{"formula": "Ru", "sg": "P63/mmc", "case": "adsorbed atomic H on the (0001) surface, unreconstructed, with the A step (close-packed, with a square microfacet), on the vicinal (01-19) surface with terraces 10.5 Å wide on average, between A and B steps in turn, one H per 8.1 Å of step, with H at the step, in an hcp hollow, bonded to 2 Ru of the step's foot and 1 Ru of the terrace", "xc": "DFT-PBEsol", "height relative to the unrelaxed step edge [Å]": -1.08, "lateral distance from the unrelaxed step edge (positive towards the lower terrace) [Å]": 2.38, "d_min(H-Ru) [Å]": 1.88}